Simulation summary

* orthorhombic ordered Ge0.625Sn0.375 (Pmm2): PET-MAD-S 1.6 (machine-learned potential) formation energy 0.0 eV per atom